amorphous phase of In-Ga-Zn-O with 5:1:6 cation stoichiometry, Zn atom (bonded to 5 O; 3.71 Å from the defect) at an O vacancy with one H 3.2 Å away (charge -1; as H on metal; the missing O was bonded to 1 In, 1 Ga and 1 Zn; the metals nearest to the vacant site are In at 1.7 Å, In at 2.0 Å, In at 2.3 Å, Zn at 2.3 Å and Zn at 3.7 Å) | LAK on r2SCAN geometries (remark: such values missed their lab check; a learned potential made the glass; the structure isn't a minimum in HSE06; metals trap two of the electrons, and in HSE06 such forms are almost never as stable as charge +1) | ⁶⁷Zn quadrupolar coupling constant C_Q -13.5 MHz
a-GaZnO (Ga:Zn = 5:1), Zn atom (bonded to 4 O; 3.66 Å from the defect) at an O vacancy holding one H (charge -1; as H on metal; the missing O was bonded to 3 Ga and 1 Zn; nearest metals Ga at 1.6 Å, Ga at 1.7 Å, Ga at 2.3 Å, Zn at 2.6 Å and Ga at 3.4 Å) | LAK on r2SCAN geometries (remark: such values missed their lab check; a learned potential made the glass; metals trap two of the electrons) | ⁶⁷Zn quadrupolar coupling constant C_Q -17.6 MHz
a-GaZnO (Ga:Zn = 1:5), Zn atom (bonded to 4 O; 3.48 Å from the defect) at an O vacancy holding two H (charge 0; as two H on metals; the missing O was bonded to 1 Ga and 3 Zn; nearest metals Ga at 1.6 Å, Zn at 2.1 Å, Zn at 2.2 Å, Zn at 3.0 Å and Zn at 3.5 Å) | LAK on r2SCAN geometries (remark: such values missed their lab check; a learned potential made the glass; includes a lasting rearrangement of the glass) | ⁶⁷Zn quadrupolar coupling constant C_Q -15.0 MHz
a-InZnO (In:Zn = 1:2), Zn atom (bonded to 4 O; 3.62 Å from the defect) at an O vacancy holding two H (charge +2; as one H on metal and a hydroxyl; the missing O was bonded to 1 In and 3 Zn; nearest metals Zn at 1.9 Å, Zn at 2.0 Å, In at 2.2 Å, Zn at 2.2 Å and Zn at 2.8 Å) | LAK on r2SCAN geometries (remark: such values missed their lab check; a learned potential made the glass) | ⁶⁷Zn quadrupolar coupling constant C_Q -9.8 MHz
a-InZnO (In:Zn = 5:1), Zn atom (bonded to 4 O; 3.58 Å from the defect) at interstitial H (charge -1; as H on metal; nearest metals In at 1.9 Å, In at 2.0 Å, Zn at 2.7 Å, In at 3.2 Å and In at 3.4 Å) | LAK on r2SCAN geometries (remark: such values missed their lab check; a learned potential made the glass; usually not the lowest form at this charge) | ⁶⁷Zn quadrupolar coupling constant C_Q 30.3 MHz
a-GaZnO (Ga:Zn = 1:1), Zn atom (neighbours O at 1.92, 2.11 and 2.14 Å; H at 1.57 Å; nearest metal Ga at 2.85 Å; 1.57 Å from the defect) at an O vacancy holding one H (charge -1; as H on metal; the missing O was bonded to 1 Ga and 2 Zn; nearest metals Zn at 1.5 Å, Zn at 2.1 Å, Ga at 2.7 Å, Ga at 2.9 Å and Ga at 3.4 Å) | LAK on r2SCAN geometries (remark: such values missed their lab check; a learned potential made the glass; metals trap two of the electrons) | ⁶⁷Zn quadrupolar coupling constant C_Q -31.9 MHz | η (EFG) 0.67
amorphous In-Ga-Zn oxide (In:Ga:Zn = 1:3:2), Zn atom (bonded to 4 O; 3.18 Å from the defect) at an O vacancy with one H 2.1 Å away (charge -1; as H on metal; the missing O was bonded to 1 In, 1 Ga and 1 Zn; the metals nearest to the vacant site are Zn at 1.5 Å, Ga at 1.6 Å, In at 2.4 Å, Ga at 3.1 Å and Zn at 3.3 Å) | DFT (r2SCAN) (remark: such values missed their lab check; a learned potential made the glass; the structure isn't a minimum in HSE06; metals trap two of the electrons, and in HSE06 such forms are almost never as stable as charge +1) | ⁶⁷Zn quadrupolar coupling constant C_Q 20.1 MHz | η (EFG) 0.69
amorphous In-Zn oxide (In:Zn = 1:3), Zn atom (bonded to 5 O at 1.96 to 2.16 Å), defect-free, quenched sample 6 | HSE06 on r2SCAN geometries (remark: such values missed their lab check; a learned potential made the glass) | ⁶⁷Zn quadrupolar coupling constant C_Q 25.5 MHz
amorphous phase of In-Ga-Zn-O with 2:1:3 cation stoichiometry, Zn atom (bonded to 4 O; 3.39 Å from the defect) at interstitial H (charge -1; as H on metal; nearest metals Zn at 1.7 Å, In at 1.9 Å, Zn at 2.9 Å, Zn at 3.4 Å and Ga at 3.5 Å) | HSE06 on r2SCAN geometries (remark: such values missed their lab check; a learned potential made the glass; usually not the lowest form at this charge; includes a lasting rearrangement of the glass; the sign means little, as η is near 1) | ⁶⁷Zn quadrupolar coupling constant C_Q -25.1 MHz
amorphous In-Zn oxide (In:Zn = 2:1), Zn atom (bonded to 4 O at 1.94 to 2.03 Å), defect-free, quenched sample 4 | HSE06 on r2SCAN geometries (remark: such values missed their lab check; a learned potential made the glass) | ⁶⁷Zn quadrupolar coupling constant C_Q 11.3 MHz
a-InZnO (In:Zn = 1:5), Zn atom (bonded to 4 O; 2.93 Å from the defect) at interstitial H (charge -1; as H on metal; nearest metals Zn at 1.7 Å, Zn at 1.7 Å, Zn at 2.9 Å, Zn at 3.1 Å and Zn at 3.2 Å) | DFT (r2SCAN) (remark: such values missed their lab check; a learned potential made the glass; usually not the lowest form at this charge) | ⁶⁷Zn quadrupolar coupling constant C_Q -28.1 MHz | η (EFG) 0.35
InGaZnO₄ in a low-density amorphous state at 5.53 g/cm³, Zn atom (bonded to 4 O; 2.57 Å from the defect) at an O vacancy with one H 2.6 Å away (charge -1; as H on metal; the missing O was bonded to 2 In and 1 Zn; the metals nearest to the vacant site are In at 1.5 Å, In at 1.9 Å, Zn at 3.3 Å, Zn at 3.4 Å and Zn at 3.5 Å) | LAK on r2SCAN geometries (remark: such values missed their lab check; a learned potential made the glass; the structure isn't a minimum in HSE06; metals trap two of the electrons, and in HSE06 such forms are almost never as stable as charge +1) | ⁶⁷Zn quadrupolar coupling constant C_Q 25.9 MHz
amorphous phase of In-Ga-Zn-O with 1:3:6 cation stoichiometry, Zn atom (bonded to 4 O; 3.42 Å from the defect) at an O vacancy holding one H (charge -1; as H on metal; the missing O was bonded to 1 Ga and 3 Zn; nearest metals Zn at 1.7 Å, Ga at 1.8 Å, Zn at 2.1 Å, Zn at 2.1 Å and Ga at 3.4 Å) | LAK on r2SCAN geometries (remark: such values missed their lab check; a learned potential made the glass; it may ionize in a larger cell; metals trap two of the electrons, and in HSE06 such forms are almost never as stable as charge +1) | ⁶⁷Zn quadrupolar coupling constant C_Q -32.8 MHz
amorphous phase of In-Ga-Zn-O with 2:1:1 cation stoichiometry, Zn atom (bonded to 3 O and 1 H; to 4 O without the defect; 1.88 Å from the defect) at an O vacancy holding one H (charge -1; as H on metal; the missing O was bonded to 1 In, 2 Ga and 1 Zn; nearest metals Ga at 1.6 Å, Ga at 1.6 Å, Zn at 2.1 Å, In at 2.1 Å and In at 3.7 Å) | DFT (r2SCAN) (remark: such values missed their lab check; a learned potential made the glass; it may ionize in a larger cell; metals trap two of the electrons, and in HSE06 such forms are almost never as stable as charge +1) | ⁶⁷Zn quadrupolar coupling constant C_Q 33.5 MHz | η (EFG) 0.28
amorphous phase of In-Ga-Zn-O with 1:4:1 cation stoichiometry, Zn atom (bonded to 4 O; 2.40 Å from the defect) at interstitial H (charge +1; as a hydroxyl; nearest metals Ga at 2.3 Å, Zn at 2.4 Å, Zn at 2.4 Å, Ga at 2.7 Å and Ga at 3.0 Å) | DFT (r2SCAN) (remark: such values missed their lab check; a learned potential made the glass; the sign means little, as η is near 1) | ⁶⁷Zn quadrupolar coupling constant C_Q -28.3 MHz | η (EFG) 0.94
amorphous phase of In-Ga-Zn-O with 2:3:1 cation stoichiometry, Zn atom (bonded to 4 O; 3.51 Å from the defect) at an O vacancy holding one H (charge -1; as H on metal; the missing O was bonded to 1 In, 2 Ga and 1 Zn; nearest metals Ga at 1.6 Å, Ga at 1.8 Å, Zn at 2.5 Å, In at 2.8 Å and Ga at 3.3 Å) | LAK on r2SCAN geometries (remark: such values missed their lab check; a learned potential made the glass; metals trap two of the electrons, and in HSE06 such forms are almost never as stable as charge +1) | ⁶⁷Zn quadrupolar coupling constant C_Q -20.3 MHz
amorphous phase of In-Ga-Zn-O with 5:1:3 cation stoichiometry, Zn atom (with a share of the trapped electrons; neighbours O at 2.02, 2.02 and 2.04 Å; nearest metal In at 2.75 Å; 1.69 Å from the defect) at an O vacancy (charge 0; the missing O was bonded to 3 In and 1 Zn; nearest metals Zn at 1.7 Å, In at 2.0 Å, In at 2.2 Å, In at 2.8 Å and Zn at 3.0 Å) | HSE06 on r2SCAN geometries (remark: such values missed their lab check; a learned potential made the glass; it may ionize in a larger cell) | ⁶⁷Zn quadrupolar coupling constant C_Q 12.1 MHz | η (EFG) 0.72
amorphous phase of In-Ga-Zn-O with 3:2:1 cation stoichiometry, Zn atom (bonded to 4 O and 1 H; to 4 O without the defect; 1.77 Å from the defect) at an O vacancy holding one H (charge -1; as H on metal; the missing O was bonded to 1 In, 1 Ga and 2 Zn; nearest metals Ga at 1.8 Å, Zn at 2.1 Å, In at 2.4 Å, Zn at 2.7 Å and Ga at 3.2 Å) | DFT (r2SCAN) (remark: such values missed their lab check; a learned potential made the glass; it may ionize in a larger cell; metals trap two of the electrons, and in HSE06 such forms are almost never as stable as charge +1) | ⁶⁷Zn quadrupolar coupling constant C_Q -19.2 MHz | η (EFG) 0.72
a-GaZnO (Ga:Zn = 2:1), Zn atom (bonded to 4 O; 2.34 Å from the defect) at interstitial H (charge -1; as a hydroxyl; nearest metals Zn at 2.3 Å, Ga at 2.4 Å, Ga at 2.5 Å, Ga at 2.7 Å and Ga at 2.8 Å) | DFT (r2SCAN) (remark: such values missed their lab check; a learned potential made the glass; metals trap two of the electrons; includes a lasting rearrangement of the glass) | ⁶⁷Zn quadrupolar coupling constant C_Q -16.4 MHz | η (EFG) 0.36
amorphous phase of In-Ga-Zn-O with 1:1:2 cation stoichiometry, Zn atom (bonded to 4 O at 1.91 to 2.13 Å), non-defective cell, melt-quench realization 8 | DFT (r2SCAN) (remark: such values missed their lab check; a learned potential made the glass) | ⁶⁷Zn quadrupolar coupling constant C_Q 25.1 MHz | η (EFG) 0.13
amorphous phase of In-Ga-Zn-O with 10:1:1 cation stoichiometry, Zn atom (bonded to 5 O; to 4 O without the defect; 3.89 Å from the defect) at an O vacancy holding two H (charge 0; as two H on metals; the missing O was bonded to 3 In and 1 Ga; nearest metals Ga at 1.8 Å, In at 2.3 Å, In at 2.4 Å, In at 2.5 Å and In at 3.6 Å) | HSE06 on r2SCAN geometries (remark: such values missed their lab check; a learned potential made the glass; includes a lasting rearrangement of the glass) | ⁶⁷Zn quadrupolar coupling constant C_Q 18.2 MHz
amorphous phase of In-Ga-Zn-O with 4:1:1 cation stoichiometry, Zn atom (bonded to 4 O; 3.98 Å from the defect) at an O vacancy with one H 2.9 Å away (charge -1; as H on metal; the missing O was bonded to 3 In and 1 Zn; the metals nearest to the vacant site are In at 1.9 Å, In at 2.1 Å, Zn at 2.2 Å, In at 2.2 Å and In at 3.6 Å) | LAK on r2SCAN geometries (remark: such values missed their lab check; a learned potential made the glass; it may ionize in a larger cell; metals trap two of the electrons, and in HSE06 such forms are almost never as stable as charge +1) | ⁶⁷Zn quadrupolar coupling constant C_Q -16.0 MHz
a-GaZnO (Ga:Zn = 1:2), Zn atom (bonded to 4 O at 1.93 to 2.02 Å), non-defective cell, melt-quench realization 7 | DFT (r2SCAN) (remark: such values missed their lab check; a learned potential made the glass) | ⁶⁷Zn quadrupolar coupling constant C_Q -14.4 MHz | η (EFG) 0.20
amorphous phase of In-Ga-Zn-O with 4:2:3 cation stoichiometry, Zn atom (neighbours O at 1.92, 2.00 and 2.06 Å; H at 1.64 Å; nearest metal Zn at 2.98 Å; 1.64 Å from the defect) at an O vacancy holding one H (charge -1; as H on metal; the missing O was bonded to 2 In and 2 Zn; nearest metals In at 1.7 Å, In at 2.1 Å, Zn at 2.3 Å, Zn at 2.3 Å and In at 3.2 Å) | HSE06 on r2SCAN geometries (remark: such values missed their lab check; a learned potential made the glass; metals trap two of the electrons, and in HSE06 such forms are almost never as stable as charge +1) | ⁶⁷Zn quadrupolar coupling constant C_Q 14.7 MHz | η (EFG) 0.05
amorphous In-Ga-Zn oxide (In:Ga:Zn = 1:1:4), Zn atom (bonded to 5 O; 3.47 Å from the defect) at interstitial H (charge -1; as a hydroxyl; nearest metals Zn at 2.5 Å, In at 2.6 Å, Zn at 2.9 Å, In at 2.9 Å and Zn at 3.4 Å) | LAK on r2SCAN geometries (remark: such values missed their lab check; a learned potential made the glass; metals trap two of the electrons, and in HSE06 such forms are almost never as stable as charge +1; includes a lasting rearrangement of the glass) | ⁶⁷Zn quadrupolar coupling constant C_Q -18.1 MHz